Crystal & Case & Method & Result \\
\hline
transition state of the gas-phase protolysis MoO2(acac)2 + HN(CH3)2 → MoO2(N(CH3)2)(acac) + Hacac & singlet path; Hacac: acetylacetone (enol), acac: acetylacetonate & ωB97X-D3(BJ) & breaking Mo–O bond length 2.33 Å; MBO of the breaking Mo–O bond 0.24; breaking H–N bond length 1.67 Å; MBO of the breaking H–N bond 0.15; forming Mo–N bond length 2.00 Å; MBO(Mo···N) for the bond being formed 0.81 \\
reactant complex of the gas-phase ligand exchange MoO2(acac)2 + BCl3 → MoO2(acac)Cl + BCl2OC(CH3)(CHC(CH3)(O)) & singlet; acac: acetylacetonate & ωB97X-V & molybdenum–oxygen distance for the bond that the reaction cleaves 1.94 Å; Mayer bond order for the molybdenum–oxygen bond that undergoes cleavage in the reaction 1.18; boron–chlorine distance for the bond that the reaction cleaves 1.85 Å; Mayer bond order for the boron–chlorine bond that undergoes cleavage in the reaction 1.08; d(Mo–Cl) for the bond formed by the reaction 3.87 Å; Mayer bond order of the Mo–Cl bond formed in the reaction 0.04 \\